DFT results

formula	space group	system	method	result
tetragonal SnZnSb2	I-42d, no. 122	(1 1 0) slab, 6.8 Å thick film	DFT (PBE)	average nearest-neighbor distance 2.719 angstrom; film thickness t from the outermost nuclear positions 5.049 angstrom; minimum distance between any two atoms 2.662 angstrom
monoclinic MoTeSe	C2/m, no. 12	2D slab, 1L	r2SCAN+D3(BJ)	average nearest-neighbor distance 2.591 angstrom; thickness d from the bottommost to the topmost atom 3.748 angstrom; lattice parameter a 3.416 angstrom; lattice constant b 5.899 angstrom
orthorhombic InCl	Cmcm, no. 63	(0 0 1) slab, 6.7 Å thick film	r2SCAN meta-GGA	average nearest-neighbor distance 2.779 angstrom; film thickness t from the outermost nuclear positions 4.218 angstrom; minimum distance between any two atoms 2.679 angstrom
Al6C3SeS2	-	slab cut parallel to the (10-10) plane, ~10 Å slab cut parallel to {11-20} of the hexagonal parent structure, with Ga occupying the outermost Al sites	DFT (PBEsol)	average nearest-neighbor distance 2.020 angstrom; thickness d from the bottommost to the topmost atom 9.205 angstrom; nearest-neighbor distance between a substituted site and the rest of the film 1.830 angstrom
ReW2	-	slab cut parallel to the (001) plane, ~13 Å thick ({110} of the parent cubic lattice), outermost W replaced by Nb	DFT-LDA	average nearest-neighbor distance 2.668 angstrom; thickness d from the bottommost to the topmost atom 10.91 angstrom; nearest-neighbor distance between a substituted site and the rest of the film 2.664 angstrom
AlGaPAs	Pmc21	(010) surface, 6.8 Å film	DFT (PBEsol)	average nearest-neighbor distance 2.373 angstrom; film thickness t from the outermost nuclear positions 5.028 angstrom; minimum distance between any two atoms 2.352 angstrom
rock salt BiY	-	(0 0 1) slab, 12.5 Å thick film	DFT (PBEsol)	average nearest-neighbor distance 3.078 angstrom; film thickness t from the outermost nuclear positions 9.676 angstrom; minimum distance between any two atoms 3.031 angstrom
B2 RhFe	-	(1 1 0) slab, 10.6 Å thick film	DFT (PBE)	average nearest-neighbor distance 2.568 angstrom; film thickness t from the outermost nuclear positions 8.604 angstrom; minimum distance between any two atoms 2.509 angstrom
cuprite-type Ag2O	-	(1 1 1) slab, 8.1 Å thick film	DFT (PBEsol)	average nearest-neighbor distance 2.045 angstrom; film thickness t from the outermost nuclear positions 6.747 angstrom; minimum distance between any two atoms 2.017 angstrom
CrB-type CaSi	Cmcm	(100) surface, 4.5 Å film	DFT (PBEsol)	average nearest-neighbor distance 2.646 angstrom; film thickness t from the outermost nuclear positions 2.814 angstrom; minimum distance between any two atoms 2.356 angstrom
rock salt LiCl	-	(1 1 0) slab, 9.1 Å thick film	DFT (PBE)	average nearest-neighbor distance 2.450 angstrom; film thickness t from the outermost nuclear positions 7.321 angstrom; minimum distance between any two atoms 2.372 angstrom
orthorhombic ZnSiN2	-	(1 0 0) slab, 13.2 Å thick film	DFT (PBE)	average nearest-neighbor distance 1.786 angstrom; film thickness t from the outermost nuclear positions 11.71 angstrom; minimum distance between any two atoms 1.650 angstrom
rhombohedral BiSnSbTe4	R3m, no. 160	2D slab, 2 monolayers	rVV10	average nearest-neighbor distance 3.137 angstrom; thickness d from the bottommost to the topmost atom 25.44 angstrom; mean interlayer spacing ⟨d⟩ 14.11 angstrom
monoclinic WGeSn	C2/m, no. 12	(1 0 0) slab, 13.0 Å thick film	DFT (PBEsol)	average nearest-neighbor distance 2.727 angstrom; film thickness t from the outermost nuclear positions 12.20 angstrom; minimum distance between any two atoms 2.619 angstrom
orthorhombic TaCuS3	Pnma, no. 62	(0 0 1) slab, 11.7 Å thick film	DFT (PBEsol)	average nearest-neighbor distance 2.264 angstrom; film thickness t from the outermost nuclear positions 9.631 angstrom; minimum distance between any two atoms 2.244 angstrom
rhombohedral Ga2In3P2As3	R3m, no. 160	(11-20) slab, 6.2 Å thick film	r2SCAN meta-GGA	average nearest-neighbor distance 2.469 angstrom; film thickness t from the outermost nuclear positions 4.825 angstrom; minimum distance between any two atoms 2.351 angstrom
tetragonal LaB5P	P4mm, no. 99	(1 1 0) slab, 11.9 Å thick film	DFT (PBE)	average nearest-neighbor distance 1.892 angstrom; minimum distance between any two atoms 1.635 angstrom
trigonal ordered In0.5Ga0.5Se	P-3m1, no. 164	2D slab, 3 monolayers	PBE+D3(BJ)	average nearest-neighbor distance 2.572 angstrom; thickness d from the bottommost to the topmost atom 21.54 angstrom; mean interlayer spacing ⟨d⟩ 8.204 angstrom
MoAg	P21/m	(010) surface, 12.3 Å film	DFT (PBEsol)	average nearest-neighbor distance 2.544 angstrom; film thickness t from the outermost nuclear positions 10.50 angstrom; minimum distance between any two atoms 2.341 angstrom
rhombohedral ordered Sc0.5In0.5N	R-3m, no. 166	(11-20) slab, 11.5 Å thick film	r2SCAN meta-GGA	average nearest-neighbor distance 2.190 angstrom; film thickness t from the outermost nuclear positions 9.697 angstrom; minimum distance between any two atoms 2.075 angstrom
Ta2PdTe2SSe3	-	2D slab	DFT (PBE)	average nearest-neighbor distance 2.546 angstrom; thickness d from the bottommost to the topmost atom 3.584 angstrom; lattice parameter a 3.434 angstrom; lattice constant b 19.44 angstrom; mean separation ⟨d⟩ between sulfur and its 3 closest neighbors 2.445 angstrom; mean separation ⟨d⟩ between tellurium and its 3 closest neighbors 2.780 angstrom
tetragonal BiSc2O4Br	P4/mmm, no. 123	(1 0 1) slab, 3.6 Å thick film	DFT (PBEsol)	average nearest-neighbor distance 2.086 angstrom; film thickness t from the outermost nuclear positions 2.376 angstrom; minimum distance between any two atoms 1.874 angstrom
rutile (TiO2)	-	(1 1 0) slab, 9.7 Å thick film	r2SCAN meta-GGA	average nearest-neighbor distance 1.884 angstrom; film thickness t from the outermost nuclear positions 8.920 angstrom; minimum distance between any two atoms 1.827 angstrom
stishovite (SiO2)	P42/mnm, no. 136	(1 0 0) slab, 8.5 Å thick film	DFT (PBE)	average nearest-neighbor distance 1.744 angstrom; film thickness t from the outermost nuclear positions 8.152 angstrom; minimum distance between any two atoms 1.700 angstrom